Simulation summary

Calculations on a (010)-oriented surface of Ta₂VCN₂ (Amm2, #38) (17.8 Å thick) with rVV10 yield an electron work function of 4.57 eV.

With DFT-r2SCAN, we obtain for a (100)-oriented surface of anti-rutile dititanium nitride (5.0 Å thick) an electron work function of 3.43 eV.

Calculations on NiAs-type palladium antimonide with DFT-PBE yield an average DOS within approximately ±0.4 eV of the Fermi level of 0.471 states/eV per atom.

Calculations on YGaAlN3 (Cc) with PET-MAD-S 1.6+D3(BJ) (machine-learned potential) yield an average volume per atom of 12.7 A^3/atom.

With PBE0@PBE, we obtain for alumina (R3m, #160) a calculated band-gap energy of 6.75 eV. Measurements on Al2O3 (phase not stated) find a band gap of 8.8 eV (direct).

Calculations on a freestanding sheet of ordered W₀.₅Mo₀.₅Te₂ (Pmn2₁, #31) (1 monolayer) with PBE+D3(BJ) yield an enthalpy of formation of -0.03 eV/atom.

Calculations on a (100)-oriented surface of D022 titanium trialuminide (3.8 Å thick) with DFT-PBE yield a calculated band-gap energy of 0.00 eV. When bulk TiAl3 (phase not stated) is measured, the band gap is 0 eV (metallic, no gap).

With DFT-PBE, we obtain for the (11-20) surface of GeSi5 (P3m1) (3.9 Å film, hydrogen-capped) a surface energy γ relative to the bulk crystal and gas-phase H₂ of 0.149 J m-2.